crystal & space group & experiment & theory & result \\
\hline
Fe$_2$P$_3$O$_{10}$ & P2$_1$/m, no. 11 & - & HSE06, on the structure from r2SCAN+U & electronic contribution to the dielectric constant 4.64 \\
Ag$_2$HgSiSeS$_3$ & Pc, no. 7 & - & r2SCANh & electronic contribution to the dielectric constant 6.44; frequency of the lowest-lying optic mode at the zone centre 24 cm⁻¹; maximum zone-center phonon frequency with LO-TO splitting 532 cm⁻¹ \\
CaIn$_2$O$_4$ & Fd$\bar{3}$m, no. 227 & - & r²SCAN & electronic contribution to the dielectric constant 3.71; frequency of the lowest-lying optical mode 94 cm⁻¹; maximum zone-center phonon frequency with LO-TO splitting 598 cm⁻¹; 1/ε$_∞$ − 1/ε_0 0.162 \\
CdAlAsSe & R3m & - & r²SCAN & electronic contribution to the dielectric constant 7.46; frequency of the lowest-lying optic mode at the zone centre 52 cm⁻¹; maximum zone-center phonon frequency with LO-TO splitting 375 cm⁻¹; average frequency ω$_{avg}$ of the polar lattice vibrations 146 cm⁻¹ \\
LiBO$_2$ & I$\bar{4}$2d, no. 122 & - & HSE06 & electronic contribution to the dielectric constant 2.78; frequency of the lowest-lying optic mode at the zone centre 310 cm⁻¹; maximum zone-center phonon frequency with LO-TO splitting 1233 cm⁻¹ \\
orthorhombic Ba$_2$SiO$_4$ & Pnma, no. 62 & - & r2SCAN0 & electronic contribution to the dielectric constant 3.11; frequency of the lowest-lying optic mode at the zone centre 48 cm⁻¹; maximum zone-center phonon frequency with LO-TO splitting 1012 cm⁻¹ \\
Na2CdGeO4 & I-4 & - & r²SCAN & electronic contribution to the dielectric constant 3.02; frequency of the lowest-lying optic mode at the zone centre 127 cm⁻¹; maximum zone-center phonon frequency with LO-TO splitting 762 cm⁻¹; average frequency ω$_{avg}$ of the polar lattice vibrations 228 cm⁻¹ \\
Cs$_2$PbO$_2$ & P$\bar{1}$, no. 2 & - & r2SCANh & electronic contribution to the dielectric constant 3.50; frequency of the lowest-lying optic mode at the zone centre 26 cm⁻¹; maximum zone-center phonon frequency with LO-TO splitting 531 cm⁻¹ \\
Sr$_5$Nb$_2$O$_{10}$ & Cmc2$_1$, no. 36 & - & r2SCANh & electronic contribution to the dielectric constant 3.58; frequency of the lowest-lying optic mode at the zone centre -106 cm⁻¹; maximum zone-center phonon frequency with LO-TO splitting 820 cm⁻¹ \\
Cu2ZnSiTe2Se2 & C2 & - & HSE06 & electronic contribution to the dielectric constant 8.05; frequency of the lowest-lying optic mode at the zone centre 61 cm⁻¹; maximum zone-center phonon frequency with LO-TO splitting 409 cm⁻¹ \\
forsterite (Mg$_2$SiO$_4$) & Pnma, no. 62 & - & r2SCAN+U & electronic contribution to the dielectric constant 2.72; frequency of the lowest-lying optic mode at the zone centre 103 cm⁻¹; maximum zone-center phonon frequency with LO-TO splitting 1076 cm⁻¹ \\
Dy(OH)2Br & P21/m & - & r2SCANh & electronic contribution to the dielectric constant 3.48; frequency of the lowest-lying optic mode at the zone centre 72 cm⁻¹; maximum zone-center phonon frequency with LO-TO splitting 3765 cm⁻¹ \\
Mg$_2$ZnTe$_3$ & Cc, no. 9 & - & HSEsol & electronic contribution to the dielectric constant 5.74; frequency of the lowest-lying optic mode at the zone centre 41 cm⁻¹; maximum zone-center phonon frequency with LO-TO splitting 287 cm⁻¹ \\
Ga$_2$BP$_3$O$_{12}$ & P6$_3$/m, no. 176 & - & r2SCANh & electronic contribution to the dielectric constant 2.70; frequency of the lowest-lying optic mode at the zone centre 86 cm⁻¹; maximum zone-center phonon frequency with LO-TO splitting 1494 cm⁻¹ \\
Cu$_2$CdSiTe$_2$S$_2$ & C2, no. 5 & - & HSE06 & electronic contribution to the dielectric constant 7.45; frequency of the lowest-lying optic mode at the zone centre 54 cm⁻¹; maximum zone-center phonon frequency with LO-TO splitting 506 cm⁻¹ \\
Ba$_4$SrO$_5$ & R$\bar{3}$m, no. 166 & - & r2SCANh & electronic contribution to the dielectric constant 3.66; frequency of the lowest-lying optic mode at the zone centre 44 cm⁻¹; maximum zone-center phonon frequency with LO-TO splitting 426 cm⁻¹ \\
GaAlSb$_2$ & P$\bar{4}$m2, no. 115 & - & r²SCAN & electronic contribution to the dielectric constant 12.37 \\
pyrochlore Cd$_2$Sb$_2$O$_7$ & - & - & HSE06 & electronic contribution to the dielectric constant 3.97; frequency of the lowest-lying optic mode at the zone centre 75 cm⁻¹; maximum zone-center phonon frequency with LO-TO splitting 846 cm⁻¹ \\
CaSc$_2$O$_4$ & Pnma, no. 62 & - & r2SCAN0 & electronic contribution to the dielectric constant 3.75; frequency of the lowest-lying optic mode at the zone centre 110 cm⁻¹; maximum zone-center phonon frequency with LO-TO splitting 745 cm⁻¹ \\
AgMg2AlTe4 & I-42m & - & r2SCANh & electronic contribution to the dielectric constant 5.79; frequency of the lowest-lying optic mode at the zone centre 41 cm⁻¹; maximum zone-center phonon frequency with LO-TO splitting 327 cm⁻¹ \\
Al$_2$Ge$_2$O$_7$ & C2/c, no. 15 & - & r²SCAN & electronic contribution to the dielectric constant 2.96; frequency of the lowest-lying optic mode at the zone centre 105 cm⁻¹; maximum zone-center phonon frequency with LO-TO splitting 1037 cm⁻¹ \\
periclase (MgO) & - & electronic permittivity 3.01 & HSE06 & electronic contribution to the dielectric constant 2.97; frequency of the lowest-lying optic mode at the zone centre 393 cm⁻¹; maximum zone-center phonon frequency with LO-TO splitting 722 cm⁻¹ \\
Nd2Zr2O7 & Fd-3m & - & r²SCAN & electronic contribution to the dielectric constant 4.44; frequency of the lowest-lying optic mode at the zone centre 45 cm⁻¹; maximum zone-center phonon frequency with LO-TO splitting 752 cm⁻¹ \\
MgVO3 & P-1 & - & HSE06, on the structure from r2SCAN+U & electronic contribution to the dielectric constant 4.42 \\